First-principles data

triclinic LaCrRuO$_{6}$ [P$\bar{1}$, no. 2] was studied in r2SCAN, where its average on-site plus induced spin moment μ$_{s}$ per Cr equals 1.88 μ_B and its average on-site plus induced spin moment μ$_{s}$ per Ru equals 2.74 μ_B.

rhombohedral KPrTe$_{2}$ [R$\bar{3}$m, no. 166] was studied in r2SCAN+rVV10, where its shear modulus of elasticity equals 18.6 GPa, its Young's modulus E equals 46.1 GPa, its Poisson ratio (ν) equals 0.24, its ρ equals 4.83 g cm⁻³, its B equals 29.4 GPa and its universal anisotropy index (5G_V/G$_{R}$ + K$_{V}$/K$_{R}$ − 6) equals 0.99.